At the r²SCAN+rVV10 with PBEsol's Born charges and ε∞ level, Ga-doped anatase TiO2 with 2 Ga substituting for Ti and 1 oxygen vacancy per 16 formula units (lowest in energy of the arrangements tried, relaxed to σ_ij = 0, P2/m space group, ideal anatase frame with a ≤ b, one domain, fixed-strain response at 0 K) (remark: this method missed its lab check; its symmetry isn't settled) shows an isotropic average of the static dielectric tensor of 37.4, a static dielectric constant along a of 38.5, a static ε_r along b of 50.8 and a total (ionic + electronic) dielectric constant in the c direction of 22.9. According to r²SCAN+rVV10, HfO2:Lu (6.25 cat%) in the monoclinic P21/c phase with compensating V_O on 1.56% of sites (0% biaxial strain relative to the polar phase's (001) plane, lowest-energy orientation for this phase, one Hf30Lu2O63 SQS cell) (remark: not checked against measurements) has an average low-frequency dielectric constant at constant strain of 17.0, a clamped out-of-plane static dielectric constant with the long axis normal to the film and the 2-fold axis in-plane of 14.5, an average high-frequency dielectric constant ε_∞ of 4.55, a smallest principal value of ε_r^S (static) of 14.2, an intermediate principal value of the clamped static dielectric tensor of 18.1 and a highest principal static relative permittivity at constant strain of 18.6. At the r2SCAN level, monoclinic (P21/c) ZrO2 with Si on 6.25% of the cation sites (stress-free, one quasi-random Zr30Si2O64 cell) shows an average low-frequency dielectric constant at constant strain of 19.1, a smallest principal value of ε_r^S (static) of 16.3, an intermediate principal value of the clamped static dielectric tensor of 19.5 and a highest principal static relative permittivity at constant strain of 21.4. According to PBEsol, HfO2 (polar orthorhombic, No. 29) doped with Al and Nb on 3.12% and 3.12% of the cation sites respectively (relaxed lattice parameters and positions (zero stress), one Hf30AlNbO64 SQS, no configurational averaging) has an average low-frequency dielectric constant at constant strain of 23.1, a long-axis (a) static dielectric constant, strain-clamped of 20.3, an ε_22^S (static) of 25.5 and a static dielectric constant along the polar c axis at fixed strain of 23.5. According to r2SCAN, polar orthorhombic HfO2 with both Si substitution (3.12% of cation sites) and uncompensated O-site vacancies (1.56% of O sites) (relaxed lattice parameters and positions (zero stress), one Hf31SiO63 SQS, no configurational averaging) (remark: not checked against measurements) has an average low-frequency dielectric constant at constant strain of 22.4, an average high-frequency dielectric constant ε_∞ of 4.84, a long-axis (a) static dielectric constant, strain-clamped of 19.5, an ε_22^S (static) of 24.9 and a static dielectric constant along the polar c axis at fixed strain of 22.7. At the PBEsol level, Sr-deficient perovskite SrHfO3 with 1 Sr-site vacancy and 2 Sr-site Y per 8 f.u. (minimum-energy configuration among those sampled, fully optimized, Pm symmetry, a ≤ b ≤ c in pseudocubic notation, monodomain, clamped-cell response at 0 K) (remark: the same calculation in r2SCAN+rVV10 missed its lab check) shows an isotropic average of the static dielectric tensor of 25.3, a static dielectric constant along a of 28.4, a static ε_r along b of 24.4 and a total (ionic + electronic) dielectric constant in the c direction of 23.0. At the r2SCAN level, ZrO2 in space group Pca2₁ (No. 29) ((001) film, biaxial in-plane strain of -3%) (remark: not checked against measurements) shows an average low-frequency dielectric constant at constant strain of 23.3, a static dielectric constant perpendicular to the film plane at constant strain of 26.1, an average high-frequency dielectric constant ε_∞ of 5.06, a long-axis (a) static dielectric constant, strain-clamped of 20.0, an ε_22^S (static) of 23.9 and a static dielectric constant along the polar c axis at fixed strain of 26.1. According to LDA, monoclinic HfO2, space group P21/c, with La on 12.5% and Nb on 12.5% of cation sites (relaxed lattice parameters and positions (zero stress), one Hf24La4Nb4O64 SQS, no configurational averaging) has an average low-frequency dielectric constant at constant strain of 20.8, a smallest principal value of ε_r^S (static) of 16.5, an intermediate principal value of the clamped static dielectric tensor of 21.7 and a highest principal static relative permittivity at constant strain of 24.3. At the HSE06 level, polar orthorhombic (Pca2_1) ZrO2, La on 6.25% of cation sites, Y on 6.25% of cation sites, compensating O vacancies on 3.12% of O sites (relaxed lattice parameters and positions (zero stress), one Zr28La2Y2O62 SQS, no configurational averaging) (remark: the polar phase is strongly distorted; linear only in small fields) shows an average low-frequency dielectric constant at constant strain of 28.3, a long-axis (a) static dielectric constant, strain-clamped of 22.2, an ε_22^S (static) of 27.6 and a static dielectric constant along the polar c axis at fixed strain of 35.0. At the HSE06 level, monoclinic (P21/c) ZrO2 with Gd on 3.12% and Ga on 3.12% of cation sites and compensating vacancies on 1.56% of O sites (relaxed lattice parameters and positions (zero stress), one Zr30GdGaO63 SQS, no configurational averaging) shows an average low-frequency dielectric constant at constant strain of 19.3, a smallest principal value of ε_r^S (static) of 17.0, an intermediate principal value of the clamped static dielectric tensor of 19.8 and a highest principal static relative permittivity at constant strain of 21.1. According to r²SCAN+rVV10, HfO2:Al (6.25 cat%) in the monoclinic P21/c phase with compensating V_O on 1.56% of sites (+2% biaxial strain relative to the polar phase's (111) plane, lowest-energy orientation for this phase, one Hf30Al2O63 SQS cell) (remark: not checked against measurements) has an average low-frequency dielectric constant at constant strain of 18.8, a strain-clamped static relative permittivity normal to the film, long axis at about 55° and twofold axis at about 55° to the normal, which lies in the obtuse angle of 18.4, an average high-frequency dielectric constant ε_∞ of 4.62, a smallest principal value of ε_r^S (static) of 15.6, an intermediate principal value of the clamped static dielectric tensor of 18.9 and a highest principal static relative permittivity at constant strain of 22.1. According to r²SCAN+rVV10, monoclinic ZrO2, space group P21/c, with Ga on 12.5% and Ta on 12.5% of cation sites (relaxed lattice parameters and positions (zero stress), one Zr24Ga4Ta4O64 SQS, no configurational averaging) has an average low-frequency dielectric constant at constant strain of 20.7, a smallest principal value of ε_r^S (static) of 17.2, an intermediate principal value of the clamped static dielectric tensor of 21.4 and a highest principal static relative permittivity at constant strain of 23.5. At the r²SCAN+rVV10 level, Ti-doped t-ZrO2 (P42/nmc, 6.25% Ti on cation sites) (-1% biaxial strain relative to the polar phase's (111) plane, lowest-energy orientation for this phase, one Zr30Ti2O64 SQS cell) (remark: this method missed its lab check) shows an average low-frequency dielectric constant at constant strain of 51.6, a static ε_zz at fixed strain, z along the film normal and the fourfold axis at about 55° to z of 65.5, a smallest principal value of ε_r^S (static) of 18.9, an intermediate principal value of the clamped static dielectric tensor of 48.9 and a highest principal static relative permittivity at constant strain of 86.9. At the r²SCAN+rVV10 level, vacancy-compensated Sr-doped Pca2₁ Hf0.5Zr0.5O2, Sr on 3.12% of cation sites and vacancies on 1.56% of O sites ((111) film, +2% biaxial strain, one Zr16Hf15SrO63 SQS) (remark: not checked against measurements) shows an average low-frequency dielectric constant at constant strain of 25.6, a static dielectric constant perpendicular to the film plane at constant strain of 24.4, an average high-frequency dielectric constant ε_∞ of 4.83, a long-axis (a) static dielectric constant, strain-clamped of 21.7, an ε_22^S (static) of 27.1 and a static dielectric constant along the polar c axis at fixed strain of 28.2. According to r2SCAN, HfO2:Be (3.12 cat%) in the monoclinic P21/c phase with compensating V_O on 1.56% of sites (+2% biaxial strain relative to the polar phase's (001) plane, lowest-energy orientation for this phase, one Hf31BeO63 SQS cell) (remark: not checked against measurements) has an average low-frequency dielectric constant at constant strain of 17.4, a static relative permittivity perpendicular to the film, strain fixed, long and twofold axes in-plane of 19.4, an average high-frequency dielectric constant ε_∞ of 4.47, a smallest principal value of ε_r^S (static) of 14.7, an intermediate principal value of the clamped static dielectric tensor of 18.1 and a highest principal static relative permittivity at constant strain of 19.5. According to r2SCAN, Hf0.5Zr0.5O2:Ba (3.12 cat%) in the monoclinic P21/c phase with compensating V_O on 1.56% of sites (0% biaxial strain relative to the polar phase's (001) plane, lowest-energy orientation for this phase, one Zr16Hf15BaO63 SQS cell) (remark: not checked against measurements) has an average low-frequency dielectric constant at constant strain of 19.4, a clamped out-of-plane static dielectric constant with the long axis normal to the film and the 2-fold axis in-plane of 16.5, an average high-frequency dielectric constant ε_∞ of 4.72, a smallest principal value of ε_r^S (static) of 16.0, an intermediate principal value of the clamped static dielectric tensor of 20.9 and a highest principal static relative permittivity at constant strain of 21.2.